With HSE06 on r2SCAN geometries, we obtain for an O atom (bonded to 3 In at 2.08 to 2.13 Å) in underdense amorphous InGaZnO4 of density 5.53 g/cm³ (pristine, quenched model 8) (remark: such values missed their lab check; a learned potential made the glass) a NQCC C_Q for ¹⁷O of 4.09 MHz.
With r2SCAN+rVV10, we obtain for the etch step (*O)2SiF2 + H2O(g) → (*O)SiF2(OH) + *OH (H2O breaking the Si-O back bond) on a-SiO2 with 4.1 F atoms/nm² (attack on the 1.61 Å bond of the Si with pre-reaction bonds to F (1.56, 1.58 Å) and O (1.60, 1.61 Å), in a cell of 1.45 nm²) (remark: one patch of a glass that a learned potential made; one site of one small amorphous model; the surface is metastable, as it has a lower form) an interatomic distance between the newly bonded Si and O atoms in the product of 1.62 Å and an interatomic distance between the newly bonded O and H atoms in the product of 0.97 Å.